Calculated properties

[DFT-HSE06] orthorhombic O₄SnW (remark: doubtful: two programs disagree under PBEsol): theoretical lowest direct bandgap = 2.416 eV [observed: O4SnW (β, cubic, P213): band gap = 2.6 eV]
[HISS] HfSe₃ in P2₁/m, -1.5% equibiaxial strain in (001): theoretical lowest direct bandgap = 1.427 eV
[HSEsol] AsBCa₃O₃ in P6₃/mmc: theoretical lowest direct bandgap = 2.937 eV
[DFT-PBEsol] F₂Hg₃Te₂ in I2₁3: theoretical lowest direct bandgap = 1.341 eV